Calculations on NiCaPH (space group P6<sub>3</sub>mc) with MACE-MPA-0 (machine-learned potential) yield a G<sub>Hill</sub> of 31.50 GPa, an E<sub>VRH</sub> of 83.07 GPa, an elastic tensor component C<sub>11</sub> of 114.1 GPa, an elastic tensor component C<sub>12</sub> of 69.73 GPa, an elastic tensor component C<sub>13</sub> of 39.93 GPa and an elastic tensor component C<sub>33</sub> of 160.0 GPa. Calculations on LiHSe (space group Cc) with HSE06 yield a computed energy band gap of 3.8 eV. With LDA, we obtain for PbBeNa<sub>2</sub>P<sub>2</sub> (space group P3m1) an E<sub>f</sub> of -0.3 eV atom⁻¹. Calculations on ordered Ba<sub>1.5</sub>Sr<sub>0.5</sub>WO<sub>3</sub>F<sub>4</sub> (space group P1) with r2SCAN yield an E<sub>f</sub> of -3.5 eV atom⁻¹. With HSE06, we obtain for ordered Mg<sub>0.25</sub>Cd<sub>0.75</sub>S<sub>0.25</sub>Te<sub>0.75</sub> (space group R3m) a computed energy band gap of 1.4 eV. With PBE0, we obtain for In<sub>4</sub>Ga<sub>3</sub>BN<sub>8</sub> (space group P3m1) a computed energy band gap of 1.9 eV. With LDA, we obtain for Sc<sub>4</sub>BSb<sub>2</sub> (space group I4/mmm) (remark: doubtful: it includes the strain energy of another functional's geometry) an E<sub>f</sub> of -0.8 eV atom⁻¹. With HSE06, we obtain for PtRhSr<sub>2</sub>Si<sub>2</sub> (space group P-4m2) (remark: doubtful: it includes the strain energy of another functional's geometry) an E<sub>f</sub> of -0.9 eV atom⁻¹. With r2SCAN, we obtain for Mo<sub>15</sub>Ta (space group Pm-3m) (+1% biaxial strain in the (001) plane) a density of states N(E) averaged over approximately E<sub>F</sub> ± 0.4 eV of 0.570 states/eV per atom and an avg. in-plane stress (+ = tension) of 5.557 GPa. With SCAN+rVV10, we obtain for Cu<sub>6</sub>WTi<sub>2</sub> (space group P6/mmm) a density of states N(E) averaged over approximately E<sub>F</sub> ± 0.2 eV of 0.329 states/eV per atom. With PBEsol, we obtain for ordered InP<sub>0.375</sub>Sb<sub>0.625</sub> (space group P3m1) a V/N of 31 Å3/atom. Calculations on In2TeSe (space group P63mc) with rev-vdW-DF2 yield a G<sub>Hill</sub> of 12.16 GPa, an E<sub>VRH</sub> of 31.02 GPa, an elastic tensor component C<sub>11</sub> of 52.48 GPa, an elastic tensor component C<sub>12</sub> of 16.52 GPa, an elastic tensor component C<sub>13</sub> of 10.91 GPa and an elastic tensor component C<sub>33</sub> of 32.42 GPa. With LDA, we obtain for TiCdK<sub>2</sub>O<sub>4</sub> (space group I-4) a V/N of 16 Å3/atom. Calculations on GeSi<sub>5</sub> (space group P-3m1) (+2% uniaxial strain along [0001]) with PBEsol yield a lowest optical-branch frequency at the BZ center (negative for an imaginary mode) of 54.93 cm^-1. With rigid-ion Morse (force field), we obtain for AlFeCu<sub>2</sub>O<sub>4</sub> (space group P-3m1) a lowest optical-branch frequency at the BZ center (negative for an imaginary mode) of -76.12 cm^-1. With modified Tersoff (force field), we obtain for open-framework Si (Si24) (+0.8% uniaxial strain along [001]) a strain-induced change in total energy of 0.518 meV atom⁻¹ and an applied uniaxial stress (σ > 0 for tension) of 0.967 GPa. Calculations on Ti7Mo6 (space group R-3m) with PBEsol yield a density of states N(E) averaged over approximately E<sub>F</sub> ± 0.4 eV of 1.067 states/eV per atom. Calculations on Ga<sub>6</sub>PdBa (space group P4/mmm) (+1% biaxial strain in the (001) plane) with PET-OMAD-S (machine-learned potential) yield a strain-induced change in total energy of 1.376 meV atom⁻¹ and an avg. in-plane stress (+ = tension) of 1.100 GPa. Calculations on GaCuSiSe<sub>4</sub> (space group Aem2) with r2SCAN yield a density of 4.847 g/cm³, a ⟨d<sub>NN</sub>⟩ of 2.314 angstrom, a length of lattice vector a of 7.944 angstrom, a b-axis length of 7.939 angstrom and a length of lattice vector c of 10.37 angstrom. Experimentally, GaCuSiSe4 (tetragonal) has a density of 4.74 g/cm³. Calculations on Pt<sub>4</sub>YCa<sub>3</sub> (space group I4/mmm) (+1.5% uniaxial strain along [001]) with PBEsol yield a V/N of 20 Å3/atom. With HSE06, we obtain for ordered Zr<sub>0.5</sub>Ti<sub>0.5</sub>PdSi (space group R3m) (+2.4% biaxial strain in the (11-20) plane, other dimensions held) a threshold energy for strong absorption (10 per micrometer) of 1.895 eV, a reflectivity at 589 nm of 51.35 %, a n at 589 nm of 5.608, an extinction coefficient k at 589 nm of 1.561, a n at 193 nm of 2.085 and an extinction coefficient k at 193 nm of 2.286. Calculations on Al<sub>2</sub>Pd<sub>2</sub>FeMnTi<sub>2</sub> (space group P-4m2) with MACE-MPA-0 (machine-learned potential) (remark: without LO-TO splitting) yield a top zone-centre optical mode of 288 cm^-1. Calculations on Ca<sub>2</sub>PN<sub>3</sub> (space group Cmce) with optPBE-vdW yield an effective mass of electrons of 0.62 m_e. Calculations on Ni<sub>3</sub>PdCo<sub>3</sub>Fe<sub>7</sub> (space group P4mm) with PBEsol yield an E<sub>f</sub> of 0.0 eV atom⁻¹. With SOGGA, we obtain for PtTiS<sub>4</sub> (space group P2/m) (remark: doubtful: it includes the strain energy of another functional's geometry) an E<sub>f</sub> of -0.8 eV atom⁻¹. With r2SCAN, we obtain for Pd2NiPtGe2 (space group P-4m2) (on the lattice of Pd2CoNiGe2) a density of states N(E) averaged over approximately E<sub>F</sub> ± 0.2 eV of 0.165 states/eV per atom. With PET-OMat-S (machine-learned potential), we obtain for Zn<sub>2</sub>CuPdSr<sub>4</sub> (space group P-62m) a bulk modulus K of 30 GPa. With HSE06+D3, we obtain for CuAs2O6 (space group P-1) (-0.8% uniaxial strain along [010]) a magnetic moment of 0.1 Bohr magnetons per atom. With TASK, we obtain for Lu<sub>2</sub>O<sub>3</sub> (space group Cmcm) (-3% biaxial strain in the (010) plane) (remark: doubtful) a threshold energy for strong absorption (10 per micrometer) of 5.185 eV. Calculations on ScHfNO2 (space group I212121) (-1% biaxial strain in the (001) plane) with PBEsol yield a direction-averaged hole mass m<sub>h</sub> (harmonic mean) of 0.951 m_e, a strain-induced change in total energy of 3.335 meV atom⁻¹ and an avg. in-plane stress (+ = tension) of -4.242 GPa. Calculations on Pd<sub>6</sub>TiSc (space group P4/mmm) with r2SCAN yield a V/N of 15 Å3/atom. Calculations on CdPbTeSe (space group P4/mmm) with PET-OMat-S (machine-learned potential) yield an E<sub>f</sub> of -0.4 eV atom⁻¹.